{"formula": "HfPtPd2", "sg": "Cmcm", "case": "neutral antisite platinum on the hafnium sublattice (Pt(Hf)), 32-atom cell, μi = μi(pure element)", "xc": "r²SCAN+SOC", "remark": "doubtful: it includes the strain energy of another functional's geometry", "formation enthalpy [eV]": 3.66}
{"formula": "Mg5Zn", "sg": "P-6m2", "case": "(11-20) surface, 4.7 Å film", "xc": "LDA", "calculated VBM–CBM gap [eV]": 0.00}
{"formula": "In4Al2B2Sb5As3", "sg": "Imm2", "xc": "MACE-MPA-0 (machine-learned potential)", "formation energy from the elements [eV/atom]": 0.10}
{"formula": "(11-20)-oriented RuRh3Co2 surface", "sg": "P3m1", "case": "film thickness 6.6 Å", "xc": "r2SCAN", "total magnetic moment per atom [μ_B/atom]": 1.04}
{"formula": "Al2O3", "sg": "Cm", "case": "neutral O vacancy (2-fold site), 30-atom cell", "xc": "r2SCAN", "average displacement of first-nearest-neighbor atoms away from the defect site [Å]": -0.243, "largest displacement magnitude among host-lattice atoms [Å]": 0.250}
{"formula": "HfNbO4", "sg": "P-42_1m", "case": "oxygen-site phosphorus (P(O)) (next to 2 Hf and 1 Nb), 1 out of 16", "xc": "AM05", "D(E) averaged from about 0.4 eV below to about 0.4 eV above EF [states/eV per atom]": 0.390}
{"formula": "(0 0 1)-oriented CmAs surface", "sg": "Fm-3m", "case": "film thickness 11.6 Å", "xc": "HISS", "remark": "doubtful", "WF [eV]": 3.99}
{"formula": "(1 0 0)-oriented ScFe4As2 surface", "sg": "P4_2/mnm", "case": "film thickness 3.5 Å", "xc": "MGGAC", "total magnetic moment per atom [μ_B/atom]": 1.47}
{"formula": "AuAg4Al", "sg": "Cmmm", "xc": "WC", "cell volume per atom [Å^3/atom]": 16.7}
{"formula": "TaRu3", "sg": "P6_3/mmc", "case": "neutral ruthenium vacancy (V(Ru)), 24-atom cell, Ru-rich growth conditions", "xc": "HSE06", "remark": "doubtful: it includes the strain energy of another functional's geometry", "formation enthalpy [eV]": 2.37}
{"formula": "(1 1 0)-oriented Co3Ga2Al surface", "sg": "P4/mmm", "case": "film thickness 6.0 Å", "xc": "r²SCAN+rVV10", "D(E) averaged from about 0.2 eV below to about 0.2 eV above EF [states/eV per atom]": 0.781}
{"formula": "Sc4Ge3", "sg": "I-43d", "case": "germanium-site silicon (Si(Ge)), 1 out of 12", "xc": "r2SCAN", "unit-cell edge length a [Å]": 8.251, "average distance from the dopant site to its 8 nearest neighbors [Å]": 2.851, "relative change in volume per atom [%]": -0.188}
{"formula": "In3SbSe2", "sg": "I4/mmm", "case": "neutral Se interstitial, 30-atom cell", "xc": "r2SCAN", "D(E) averaged from about 0.4 eV below to about 0.4 eV above EF [states/eV per atom]": 0.301}
{"formula": "TiCo6P4", "sg": "P-6m2", "case": "C substituting for P (6-fold site), 1 in 12", "xc": "PBEsol", "substitution energy E_sub [eV]": 2.69}
{"formula": "gray arsenic", "sg": "R-3m", "case": "ultrathin sheet, 4-layer-thick film", "xc": "r²SCAN+D3(BJ)", "mean nearest-neighbour distance [Å]": 2.499, "average layer spacing d_avg [Å]": 3.691}
{"formula": "RuCo2Ni2Al5", "sg": "Cm", "case": "Zn substituting for Co (14-fold site), 1 in 6", "xc": "PET-OMat-S (machine-learned potential)", "substitution energy E_sub [eV]": 1.24}
{"formula": "(0 1 0)-oriented Zn5S2SeTe2 surface", "sg": "Cm", "case": "film thickness 4.0 Å", "xc": "GAM", "remark": "doubtful: it includes the strain energy of another functional's geometry", "surface energy γ [J m⁻²]": 0.13}
{"formula": "PtNi3Si5", "sg": "P3m1", "case": "silicon-site indium (In(Si)) (site 5 of 5), 1 out of 20", "xc": "r2SCAN", "D(E) averaged from about 0.4 eV below to about 0.4 eV above EF [states/eV per atom]": 0.284}
{"formula": "La2CSe", "sg": "R-3m", "xc": "WC", "calculated VBM–CBM gap [eV]": 0.00}
{"formula": "B20 nickel monosilicide", "sg": "P2_13", "xc": "r2SCAN", "unit-cell edge length a [Å]": 4.465, "density [g/cm^3]": 6.475, "mean nearest-neighbour distance [Å]": 2.333, "average distance between Si and its 7 nearest neighbours [Å]": 2.392, "measured": "NiSi (Pnma): density = 5.99 g/cm³"}
{"formula": "Zr3Pt4Si4", "sg": "Immm", "case": "neutral platinum interstitial (Pt(i)), 33-atom cell, μi = μi(pure element)", "xc": "PET-MAD-S 1.6 (machine-learned potential)", "formation enthalpy [eV]": 1.78}
{"formula": "NbRu2Zn", "sg": "Immm", "xc": "AM05", "D(E) averaged from about 0.4 eV below to about 0.4 eV above EF [states/eV per atom]": 0.825}
{"formula": "LiSbS2", "sg": "R-3", "xc": "LDA", "calculated width of the largest electronic gap close to EF [eV]": 1.223, "calculated highest occupied to lowest unoccupied eigenvalue gap [eV]": 1.223}
{"formula": "SrCo4Ge6", "sg": "I-42m", "xc": "HSE06", "calculated VBM–CBM gap [eV]": 0.00}